First-principles data

Within ωB97M-V/SMD//B3LYP-D4, OH⁻-mediated Ti–O bond scission in the TiO₂ model cluster TiF₃-OTi(OH)₃ in water (3 further explicit waters, etchant at 1 mol/L, hydrolysis) (remark: this method missed its lab check; includes the metal's uptake of water; the metal may hold too few waters; forms with a further bridge, which can be much lower, were left out) is found to have a Gibbs energy of the reactant complex relative to the separated reactants (25 °C) of -86.6 kJ/mol, a Gibbs energy of the transition state relative to the separated reactants (Ti-O breaks, 25 °C) of -42.1 kJ/mol and a Gibbs energy of the product complex relative to the separated reactants (25 °C) of -68.8 kJ/mol. Within scalar-relativistic ωB97M-V, a single gas-phase pair of neutral Zn and Te atoms (lowest electronic state found, relative to the separate atoms) (remark: not checked against measurements) is found to have an interaction energy (1.3 Å apart) of 41.85 eV, an interaction energy (1.4 Å apart) of 26.85 eV, an interaction energy (1.5 Å apart) of 17.09 eV, an interaction energy (1.6 Å apart) of 10.63 eV, an interaction energy (1.8 Å apart) of 3.517 eV and an interaction energy (2 Å apart) of 0.523 eV. an extra Sr atom in organosilicate glass (SiCOH) with two methyl groups to three Si (charge +2, Fermi level at mid-gap, mean over cells' lowest sites) was studied in DFT-r2SCAN (remark: not checked against measurements; the glass is a bond-switching model), where its solution energy (against bulk Sr) equals -1.40 eV and its solution energy (against a free Sr atom) equals -3.23 eV. An O atom (bonded to 2 In and 1 Ga; 3.44 Å from the defect) at interstitial H (charge -1; as H on metal; nearest metals Ga at 1.6 Å, In at 2.1 Å, In at 2.7 Å, Zn at 3.3 Å and In at 3.4 Å) in amorphous InGaZnO4 was studied in HSE06 on r2SCAN geometries (remark: such values missed their lab check; a learned potential made the glass; usually not the lowest form at this charge), where its quadrupole coupling C_Q of ¹⁷O equals 5.40 MHz.